Simulation summary

Zr2WMoS8 (P3m1), neutral S vacancy (site 4 of 8), 36-atom cell, from the pure elements by RPBE (remark: doubtful: it includes the strain energy of another functional's geometry) → formation energy 3.0 eV
Sn2GeSi3N8 (Pm), neutral N vacancy (site 8 of 8), 28-atom cell, from the pure elements by PBE → formation energy 4.6 eV
antiperovskite NTi₃Tl, neutral vacant Tl site (Va_{Tl}), vs. pure elements, 35 atoms/cell by PBE → formation energy 2.0 eV
MoRe3S4Te4 (R3m), neutral Mo-on-Te antisite (next to 3 Re), 48-atom cell, from the pure elements by r2SCAN → formation energy 3.0 eV
Cl1 I1 Li2 (R$\bar{3}$m, #166), Va$_\text{I}^{0}$ defect, 28 atoms per supercell, pure elements as reference by RPBE (remark: doubtful: it includes the strain energy of another functional's geometry) → formation energy 2.7 eV
Sn3ZnO4 (Pmm2), neutral Sn vacancy (site 1 of 2), 32-atom cell, from the pure elements by MACE-MPA-0 (machine-learned potential) (remark: doubtful: it includes the strain energy of another functional's geometry) → formation energy 1.2 eV
novgorodovaite (CaCH$_{2}$O$_{3}$Cl), Va$_\text{C}^{0}$ defect, 32 atoms per supercell, pure elements as reference by r2SCAN (remark: doubtful: it includes the strain energy of another functional's geometry) → formation energy 3.5 eV
half-Heusler LiMgBi (F-43m), neutral Bi vacancy, 24-atom cell, from the pure elements by AM05 → formation energy 2.7 eV